{"formula": "cubic ZnBe₃Se₄ (zinc beryllium selenide)", "sg": "P4̄3m", "case": "carriers: holes", "xc": "full matrix elements in PBEsol, on HSE06's bands", "hole mobility calculated with full matrix elements [cm²/Vs]": 130}
{"formula": "tetragonal Mn₅Fe₃Si₁₆ (manganese iron silicide)", "sg": "P4/mmm", "xc": "r2SCAN", "formation energy from the elements [eV/atom]": -0.2}
{"formula": "TiAs2Se2", "sg": "R-3m", "case": "spin-orbit: if heavy", "xc": "r²SCAN with the coupling to phonons", "remark": "relaxed again to a c axis 7% longer than its try's", "Sommerfeld constant from r2SCAN with any spin-orbit coupling correction included [mJ/(mol K²)]": 4.33}
{"formula": "orthorhombic Y-Au-Al compound Y₂Au₃Al₅", "sg": "Cmc2₁", "xc": "r2SCAN", "phonon-limited resistivity along the most conductive direction at 300 K [μΩ·cm]": 15.72, "resistivity anisotropy ρ_max/ρ_min": 8.74, "phonon contribution to the resistivity at 77 K (Ziman formula, r2SCAN meta-GGA) [μΩ·cm]": 5.01, "r2SCAN phonon-limited TCR at 300 K [% per K]": 0.368, "Drude relaxation time at 300 K (r2SCAN) [fs]": 13.6, "plasma energy ħω_p (r2SCAN) [eV]": 3.35}
{"formula": "kesterite Ag2ZnGeS4", "sg": "I-4", "xc": "AMSET without the carriers' screening of phonons (r²SCAN's bands fitted to HSE06's, with spin-orbit coupling)", "Fröhlich scattering fraction for electrons in the impurity-free crystal at 600 K [%]": 92, "AMSET n-type PF_best/PF_worst at 600 K and the optimal doping for the best axis": 1.0, "maximum n-type power factor along the best axis at 600 K (AMSET) [μW/(cm K²)]": 4.4, "AMSET n-type conductivity at 600 K for n = 10¹⁹ cm⁻³ [S/cm]": 109, "AMSET-calculated mobility at 600 K for an electron concentration of 10¹⁹ cm⁻³ [cm²/Vs]": 68}
{"formula": "CsNiO2", "sg": "P6/mmm", "xc": "r²SCAN+U", "average volume per atom [A^3/atom]": 20}
{"formula": "tetragonal CuHPSr", "sg": "P4/nmm", "xc": "r²SCAN+rVV10", "bulk modulus [GPa]": 61}
{"formula": "orthorhombic Sr2Ge", "sg": "Pnma", "xc": "r2SCAN", "rigidity modulus [GPa]": 18, "elastic modulus [GPa]": 45}
{"formula": "tetragonal Nb₆PbTe (niobium lead telluride)", "sg": "P4/nmm", "case": "(001) facet", "xc": "r²SCAN+rVV10", "surface formation energy [J m⁻²]": 0.3}
{"formula": "monoclinic Pt₂Te₁₃ (platinum telluride)", "sg": "P2₁/m", "case": "wavelength: 633, thickness: 10", "xc": "r²SCAN, from the optical spectrum", "Drude plasma energy ħω_p [eV]": 3.19}
{"formula": "tetragonal MgRu₂O₆ (magnesium ruthenium oxide)", "sg": "P4₂/mnm", "xc": "Boltzmann equation in the hybrid HSE06", "remark": "without scattering by spins", "lattice thermal conductivity anisotropy ratio κ_max/κ_min at 300 K (BTE, HSE06)": 1.23, "κ_L along the lowest-κ direction at 300 K (HSE06, BTE) [W m-1 K-1]": 18.19, "Tr(κ_ph)/3 at 300 K at the HSE06 level [W m-1 K-1]": 19.59}
{"formula": "cubic KO₃SbSr", "sg": "P2₁3", "xc": "r2SCAN", "net spin moment [μ_B/atom]": 0.0}
{"formula": "rhombohedral PbSn₃Se₄ (lead tin selenide)", "sg": "R3m", "xc": "r²SCAN+rVV10", "mass density [g/cm3]": 6.64, "energy above the lowest-energy combination of other phases [meV atom⁻¹]": 36, "cohesive energy (E_coh) [eV/atom]": 3.53}
{"formula": "HgCd3Sb3As2P3", "sg": "P21", "case": "temperature: 300", "xc": "Boltzmann equation in PET-MAD, on a structure that the potential relaxed and DFT didn't", "average κ_L at 300 K (MLIP, BTE) [W m-1 K-1]": 0.99, "highest principal lattice thermal conductivity at 300 K from the Peierls–Boltzmann equation with a machine-learned force field [W m-1 K-1]": 1.09, "Boltzmann-transport lattice thermal conductivity κ_l along the poorest-conducting direction at 300 K from a machine-learned force field [W m-1 K-1]": 0.88, "anisotropy factor κ_lat(max)/κ_lat(min) at T = 300 K from the BTE with MLIP force constants": 1.23, "MLIP-BTE average κ_lat at 300 K with no isotope scattering [W m-1 K-1]": 0.99, "mean relative phonon linewidth at 300 K (BTE, machine-learning potential) [%]": 2.20}
{"formula": "orthorhombic ClI₃Pb₂", "sg": "Pmn2₁", "xc": "rev-vdW-DF2", "average volume per atom [A^3/atom]": 36}
{"formula": "tetragonal Pb₅S₄Se", "sg": "I4/m", "xc": "r2SCAN", "formation energy from the elements [eV/atom]": -0.7}